Computed values

HSE06-D3(BJ)//r2SCAN+rVV10 predicts that tetrakis(dimethylamido)hafnium adsorbed on a full inhibitor layer of trimethoxy(propyl)silane (bound by Si(nPr)(OMe)3 + H* → SiC5H13O2* + CH4O; 2.0 per nm²), less one molecule per cell, on OH-terminated amorphous TiO2 (4.1 OH nm⁻²) (1.46 nm² cell) (remark: not checked against measurements; one patch of a glass that a learned potential made) has an E_ads of the molecule (negative = bound) of -1.09 eV.

DFT (r2SCAN) predicts that Au2Be [I4/mmm] (r2SCAN structure) has a ballistic conductance per unit area across the (001) plane of 0.846 ×10¹⁵ S/m², a ballistic conductance per unit area across the (100) plane of 0.870 ×10¹⁵ S/m², a ballistic conductance per unit area across the (110) plane of 0.842 ×10¹⁵ S/m², a ballistic conductance per unit area across the (101) plane of 0.860 ×10¹⁵ S/m² and a ballistic conductance per unit area across the (111) plane of 0.859 ×10¹⁵ S/m².

DFT (r2SCAN) predicts that Si on N's site in BN [F-43m] (charge +2, 3 unpaired electrons) has a Si displacement from the ideal lattice site of 0.00 Å.

HISS predicts that a regular Ga-O bond near the interface of amorphous Al2O3 on amorphous In3GaZn2O8 (0.4 Å into the amorphous Al2O3 from interface 1, total charge 0, reaction: Ga-O + H2O → Ga-OH + H-O) (remark: one path at one site in one model; the end is hardly a minimum; the products have a lower arrangement; not checked against measurements) has a back-reaction barrier, E_b,rev of 0.05 eV and an energy change of the reaction (products minus reactants) of 0.76 eV.

RPBE//rev-vdW-DF2 predicts that the reaction RhCl(CO)2* → RhCl(CO)* + CO* on Rh(111) precovered with 7.9 CO per nm² (1.01 nm² cell) has an E_TS(covered) − E_TS(clean), both relative to the gas phase of 2.12 eV.

DFT-LDA gives boron-doped wurtzite Al0.75Sc0.25N (8.33% of cation sites) ((0001) film at -1% biaxial strain, one quasi-random Al32Sc12B4N48 cell) (remark: not checked against measurements) a static dielectric tensor component ε_11 = ε_22 at constant strain (3 ∥ c) of 10.30 and a static k value along c at fixed strain of 12.29.

HSE06-D3(BJ)//r2SCAN+rVV10 predicts that the reaction Ga* + 3 F* + 2 Hacac(g) → Ga vacancy + GaF(acac)2(g) + 2 HF(g) at a top Ga atom (originally bonded to 5 F) on amorphous GaF3 (1.39 nm² cell) (remark: r2SCAN+rVV10 missed its lab check on which materials etch; one site of one small amorphous model) has an overall reaction energy per atom removed of 1.72 eV.

scalar-relativistic r2SCAN gives an isolated pair of neutral Rb and Re atoms (lowest electronic state found, positive if the Re end is positive) an electric dipole moment μ(r = 1.4 Å) of -0.59 D, an electric dipole moment μ(r = 1.5 Å) of -0.73 D, an electric dipole moment μ(r = 1.6 Å) of -1.05 D, an electric dipole moment μ(r = 1.8 Å) of -2.44 D, an electric dipole moment μ(r = 2 Å) of -4.61 D and an electric dipole moment μ(r = 2.2 Å) of -6.17 D.

RPBE//r2SCAN+rVV10 predicts that the reaction Cl* + H* → HCl(g) (recombinative desorption) at neighbouring atoms of two dimers in one row (Si-Cl and Si-H) on otherwise clean Si(001)-2×1, calculated in a cell of four dimers (1.18 nm² cell) (remark: not checked against measurements) has a reaction energy with products at infinite separation of 2.04 eV.

r2SCAN+rVV10 gives a wurtzite Al0.67Sc0.33N(0001) film sandwiched between two Al(111) electrodes under short-circuit boundary conditions (8 cation planes thick, ordered alloy with zigzag chains of the rarer cation, fcc Al strained to fit the film, abrupt single-domain model, with 1/3 N added for each outermost cation at its top interface, polarized away from the top interface, planes counted from the interface that the polarization points away from) (remark: not checked against measurements; an electrode reconstructed) a mean net Bader charge on the cations of cation layer 7 of 2.23 e and a mean net Bader charge on the cations of cation layer 8 of 2.05 e.

rev-vdW-DF2 gives solid Ga(C11H13N2O)(Me)2 (C11H13N2O has SMILES CC([O-])=CC(C)=NCc1ccccn1) (molecular crystal, space group Pnma, 4 formula units per primitive cell, hypothetical packing copied from the Al analogue) a mass per unit volume of 1.426 g/cm3, a smallest of the lattice parameters a, b and c of 7.298 Å, an intermediate lattice parameter of 7.774 Å and a maximum cell length of 23.725 Å.

DLPNO-CCSD(T)/CBS//B3LYP-D4 plus ωB97M-V/SMD solvation predicts that the aqueous cleavage of the Si-P bond of SiH2(OH)-PH2 (a cluster model of phosphorus-doped silicon) by F⁻ (3 further explicit waters, etchant at 1 mol/L, associative path) (remark: this method missed its lab check; the change with temperature is unreliable) has a decadic logarithm of the Eyring–Polanyi rate per bond in s⁻¹ at 80 °C with etchant at 1 mol dm⁻³ of 4.7.

optB88-vdW//r2SCAN+rVV10 predicts that the reaction HfCp2Cl2 → Hf(C5H5)2Cl* + Cl* (HfCp2Cl2 = dichlorobis(cyclopentadienyl)hafnium) at a full inhibitor layer of aniline (bound by aniline → C6H6N* + ½ H2; 5.4 per nm²), less one molecule per cell, on clean copper (111) surface (1.48 nm² cell) (remark: not checked against measurements; a surface atom is drawn up, over an unknown barrier; from a constrained structure, not a true saddle) has a ΔE‡ relative to the separated reactants of 1.74 eV, an activation barrier from the adsorbed state of 2.57 eV and a shift of the transition-state energy by the inhibitor, inhibited less uninhibited surface, each at its best site of 2.07 eV.

hybrid DFT (HSE06) predicts that gallium- and lutetium-codoped wurtzite AlN, with 8.33% and 8.33% of cation sites occupied, respectively (stress-free, one quasi-random Al40Ga4Lu4N48 cell) has a longitudinal sound velocity v_33^D of 9.16 km s⁻¹.

r2SCAN+rVV10 gives a top Al atom (originally bonded to 3 O) carrying 3 dmae (the surface has 3 H on its O atoms; dmae = 2-dimethylaminoethoxide) on clean α-Al2O3(0001) (1.37 nm² cell) (remark: a state may be metastable; crowded by its periodic images) a Bader charge of the Al atom of 2.61 e, a total net charge on the ligands (Bader) of -2.60 e, a Δz of the Al atom (positive outward) of 1.18 Å, a bond length from the Al atom to its nearest bonded surface atom of 1.86 Å and a residual coordination number of the Al atom to the surface of 3.

ωB97M-V/C-PCM//B3LYP-D4 gives the aqueous cleavage of the Si-O bond of Si(NH2)2(OH)-OSiH3 (a cluster model of silicon oxynitride) by HF (3 further explicit waters, etchant at 1 mol/L, associative path) (remark: this method missed its lab check) a Gibbs free energy of the reactant complex relative to the separated reactants at 25 °C of 0.5 kJ mol⁻¹, a G_rel of the 1st TS (forming Si–O bond, 25 °C, zero at separated reactants) of 33.4 kJ mol⁻¹, a ΔG(INT1, adduct) at 25 °C relative to separated reactants of 1.3 kJ mol⁻¹, a TS2 free energy vs. free reactants (2 H transfers, 25 °C) of 17.4 kJ mol⁻¹, a G(INT2, adduct) − G(separated reactants) at 25 °C of -3.0 kJ mol⁻¹ and a G_rel of the 3rd TS (3 H transfers, T = 25 °C, separated reactants as reference) of 20.6 kJ mol⁻¹.